Calculated properties

compound	symmetry	system	theory	remark	lowest of the three local vibrational mode energies of O (host atoms fixed) [meV]	O vibrational energy ħω (middle of three modes, frozen host lattice) [meV]	highest O vibrational frequency ħω in the rigid-lattice approximation [meV]
Ni	Fm-3m, cubic	O–vacancy complex, ferromagnetic phase, 4 Ni in the first coordination shell of O	RPBE	-	33	37	37
CoAl	Pm-3m	interstitial O, most stable site, O next to 2 Co and 4 Al	DFT-r2SCAN	run without spin, though r2SCAN would give the crystal moments	24	24	99